Calculated properties

triclinic (O2)PbF5 (space group #2) / r2SCAN+rVV10 / net spin moment: 0.12 μB/atom
cubic NiPSe (space group #198) / DFT-r2SCAN / reflectance dip wavelength: 740 nm / reflectivity at the dip wavelength: 40 %
tetragonal LaMg8 (space group #139) / DFT-r2SCAN / real part of the dielectric function at 633 nm: -22 / imaginary part of the dielectric function at 633 nm: 23
tetragonal MgNi4Si6 (space group #121) / DFT-r2SCAN / ⟨ε_2^inter⟩ (800–2500 nm): 44
monoclinic C5H7ClNO4PZn (space group #14) / r2SCAN+rVV10 / m_h* along b: 6.1 m_0 / hole effective mass along the a axis: 6.5 m_0
Na8OI3Br3 (space group R-3m) / r2SCAN+rVV10 / average electron effective mass: 0.39 m_0
Sr3PdBi3 (space group C2/m) / r2SCAN+rVV10 / number of electrons in occupied 4d states per Pd atom: 9.5 / band center ε_4d − E_F of occupied Pd states: -2.74 eV / number of electrons in occupied 6s states per Bi atom: 1.8 / band center ε_6s − E_F of occupied Bi states: -10.82 eV / number of electrons in occupied 6p states per Bi atom: 4.2 / band center ε_6p − E_F of occupied Bi states: -2.25 eV
tetragonal Ga2GeS (space group #122) / DFT-r2SCAN / incompressibility: 65 GPa
rhombohedral CaPd4Al3 (space group #166) / DFT-r2SCAN / density of states at the Fermi level: 0.37 per eV per atom
tetragonal SmPtSi (space group #109) / DFT-r2SCAN (remark: metallic, and in good metals electrons carry most of the heat) / K/μ: 2.90 / longitudinal sound velocity v_L: 4.33 km/s / transverse sound velocity: 2.11 km/s / Debye-averaged speed of sound: 2.37 km/s / θ_Debye: 256 K / minimum lattice thermal conductivity: 0.63 W m-1 K-1
triclinic SrFe(SeO4)2 (space group #2) / r2SCAN+U / pressure coefficient of the band gap dE_g/dP: -1.5 meV/GPa / calculated band gap volume deformation potential: 0.09 eV / calculated direct-gap volume deformation potential a_V: 0.25 eV / d ln M/d ln V: 0.00 / bulk modulus (K): 57.4 GPa
monoclinic LiAcP4O12 (space group #15) / DFT-r2SCAN / convex hull distance ΔE_hull: 0.0 meV per atom / cohesive energy E_c: 5.62 eV atom⁻¹ / density: 3.74 g/cm3 / formation energy with SOC: -2.688 eV atom⁻¹
orthorhombic LaZrIn2 (space group #47) / DFT-r2SCAN / number of electrons in occupied 5s states per In atom: 1.1 / band center ε_5s − E_F of occupied In states: -5.76 eV / number of electrons in occupied 5p states per In atom: 2.1 / band center ε_5p − E_F of occupied In states: -2.23 eV
monoclinic Ca4RhGe (space group #15) / DFT-r2SCAN / E_f: -0.49 eV atom⁻¹
tetragonal SrIrSiN (space group #129) / DFT-r2SCAN / imaginary part of the interband dielectric function at 0.5 eV: 5.0 / imaginary part of the interband dielectric function at 0.75 eV: 24 / imaginary part of the interband dielectric function at 1 eV: 15 / imaginary part of the interband dielectric function at 1.25 eV: 6.2 / imaginary part of the interband dielectric function at 1.5 eV: 7.1 / imaginary part of the interband dielectric function at 2 eV: 8.7
Pb2(HF2)F3 (space group Cmcm) / DFT-HSE06 / calculated bandgap energy: 5.22 eV